{"formula": "V4GeSn3", "sg": "P-43m", "xc": "HSE", "remark": "not the ground state", "ΔH_f [eV/atom]": 0.9}
{"formula": "Ni2SrP2", "sg": "I4/mmm", "xc": "SevenNet-0 (machine-learned potential)", "ΔH_f [eV/atom]": -0.8}
{"formula": "AlNi6Zr", "sg": "P4/mmm", "xc": "HSE", "ΔH_f [eV/atom]": -0.4}
{"formula": "Cd2Cu2Ba2S5", "sg": "C2/m", "xc": "PET-OMAD-S+D3(BJ) (machine-learned potential)", "ΔH_f [eV/atom]": -1.2}
{"formula": "Zn2Pt2Rh2VNb", "sg": "C222", "xc": "AM05", "remark": "doubtful: it includes the strain energy of another functional's geometry", "ΔH_f [eV/atom]": -0.5}
{"formula": "HfBaSb2O8", "sg": "C2/m", "xc": "r2SCAN+D3(BJ)", "remark": "doubtful: it includes the strain energy of another functional's geometry", "ΔH_f [eV/atom]": -2.3}
{"formula": "Y3Ag2AuCu3In3", "sg": "Imm2", "xc": "HSE", "ΔH_f [eV/atom]": -0.5}
{"formula": "Pt2YSr", "sg": "Amm2", "xc": "SCAN+rVV10", "remark": "doubtful: it includes the strain energy of another functional's geometry", "ΔH_f [eV/atom]": -1.1}
{"formula": "InNiRhMg", "sg": "F-43m", "xc": "HSE", "ΔH_f [eV/atom]": -0.5}
{"formula": "HfZr2TiN2", "sg": "Amm2", "xc": "GGA-PBEsol", "ΔH_f [eV/atom]": -1.4}
{"formula": "RhMoV6", "sg": "Cmmm", "xc": "r2SCAN+SOC", "ΔH_f [eV/atom]": -0.2}
{"formula": "W2ReV3P6", "sg": "P-31m", "xc": "HSE", "ΔH_f [eV/atom]": -0.7}
{"formula": "In6ZnSiN8", "sg": "P-42m", "xc": "GGA-PBEsol", "ΔH_f [eV/atom]": -0.1}
{"formula": "Ir3V2Si", "sg": "P4/mmm", "xc": "SevenNet-l3i5 (machine-learned potential)", "ΔH_f [eV/atom]": -0.5}
{"formula": "Cd2Sn2As2BiSb", "sg": "C2", "xc": "r²SCAN", "ΔH_f [eV/atom]": -0.1}
{"formula": "TiB", "sg": "Cmcm", "experiment": "TiB (Pnma): formation enthalpy -0.83044 eV/atom (298 K)", "xc": "revTPSS", "remark": "doubtful: it includes the strain energy of another functional's geometry", "ΔH_f [eV/atom]": -0.9}
{"formula": "Zn2Pd3CdMg2", "sg": "Immm", "xc": "GGA-PBEsol", "ΔH_f [eV/atom]": -0.5}
{"formula": "Zn8SSe7", "sg": "P3m1", "xc": "r²SCAN", "ΔH_f [eV/atom]": -0.9}
{"formula": "PbSnCd2Ge2P2As2", "sg": "P1", "xc": "PET-OMAD-S (machine-learned potential)", "ΔH_f [eV/atom]": 0.0}
{"formula": "AlGe2Sb", "sg": "I-42d", "xc": "r²SCAN", "ΔH_f [eV/atom]": 0.0}
{"formula": "RbLaAu2Br6", "sg": "R3", "xc": "MACE-MPA-0 (machine-learned potential)", "ΔH_f [eV/atom]": -1.2}
{"formula": "Zn6Zr2Sc", "sg": "P6/mmm", "xc": "PET-OMat-S (machine-learned potential)", "ΔH_f [eV/atom]": -0.3}
{"formula": "SnAgLa2", "sg": "Fm-3m", "xc": "PET-OMat-S (machine-learned potential)", "ΔH_f [eV/atom]": -0.6}
{"formula": "AlZn2Rh4Ti", "sg": "P4/mmm", "xc": "r2SCAN+D3(BJ)", "ΔH_f [eV/atom]": -0.9}
{"formula": "Ni2Ge", "sg": "Pmmn", "experiment": "Ni2Ge (Pnma): formation enthalpy -26.3 kcal/mol (298 K)", "xc": "AM05", "ΔH_f [eV/atom]": -0.4}
{"formula": "Ir4YSc", "sg": "F-43m", "xc": "r²SCAN", "ΔH_f [eV/atom]": -0.8}
{"formula": "CuAuHf2", "sg": "P4/mmm", "xc": "PET-OMAD-S (machine-learned potential)", "ΔH_f [eV/atom]": -0.3}
{"formula": "GaO", "sg": "Immm", "xc": "r²SCAN", "ΔH_f [eV/atom]": -1.7}
{"formula": "AlNiPt2Co2", "sg": "P4mm", "xc": "DFT-LDA", "remark": "doubtful: it includes the strain energy of another functional's geometry", "ΔH_f [eV/atom]": -0.2}
{"formula": "AlCuTi2", "sg": "P4/mmm", "xc": "SOGGA11", "ΔH_f [eV/atom]": -0.2}
{"formula": "SrAgO2", "sg": "C2/m", "xc": "BEEF-vdW", "ΔH_f [eV/atom]": -1.6}
{"formula": "GaZn3ScS6", "sg": "R3m", "xc": "r2SCAN+D3(BJ)", "ΔH_f [eV/atom]": -1.2}